Simulation summary

According to rev-vdW-DF2, the reaction Ru(chd)* + O* → Ru* + cyclo[CH(O)CH2CH2CHCHCH]* on Ru(10-11) (chd: 1,3-cyclohexadiene) (remark: this method puts whole depositions too far uphill) has a ΔEr (each adsorbed species calculated separately) of 0.81 eV.
According to rev-vdW-DF2, PO* dissociation to O* and P* on the Al-terminated θ-CuAl2(001) surface (remark: not checked against measurements) has a ΔEr (each adsorbed species calculated separately) of -1.72 eV.
According to r²SCAN+rVV10//rev-vdW-DF2, the reaction TiI4* + AlH3* → AlH3I* + TiI3* on Al-terminated Al3Ti(110) (remark: this method puts whole depositions too far uphill; may include the slab's own magnetism) has a ΔEr (each adsorbed species calculated separately) of -0.10 eV.
According to HSE06-D3(BJ)//r²SCAN+rVV10, the reaction O-SiH3* + H → O-SiH2* + H2 (hydrogen abstraction by a radical; following O-H* + SiH3(NiPr2) → O-SiH3* + HNiPr2; the grafted Si is bonded to one O of the surface) on α-cristobalite SiO2(101) at a hydroxyl coverage of 4.9 nm⁻² (one OH per silanol Si) (1.63 nm² cell) (remark: not checked against measurements) has a reaction energy with reactants and products at infinite separation of -0.51 eV, a ΔE_rxn from separated reactants to products still adsorbed on the surface of -0.60 eV and an energy change on desorption of the product molecule (adsorbed → gas) of 0.09 eV.
According to RPBE//rev-vdW-DF2, SiH3CH3* → CH3* + SiH3* on Co/Si-terminated CoSi(100) (remark: not checked against measurements) has a ΔEr (each adsorbed species calculated separately) of 0.13 eV.
At the rev-vdW-DF2 level, the reaction Mo(EtCp)* → Mo(cyclo[C(CHCH3)CHCHCHCH])* + H* on Mo(110) (remark: this method puts whole depositions too far uphill) shows a ΔEr (each adsorbed species calculated separately) of -0.63 eV.
At the RPBE//rev-vdW-DF2 level, the reaction H2O* + O* → 2 OH* on Mo/Si-terminated tetragonal MoSi2(110) (remark: not checked against measurements) shows a ΔEr (each adsorbed species calculated separately) of 0.09 eV.
At the r²SCAN+rVV10//rev-vdW-DF2 level, the surface reaction TiHBr3* → TiBr3* + H* on the Al-terminated γ-TiAl(110) surface (remark: this method puts whole depositions too far uphill; the energy of spin polarization is rev-vdW-DF2's; the slab's lower magnetic state isn't used) shows a ΔEr (each adsorbed species calculated separately) of -0.03 eV.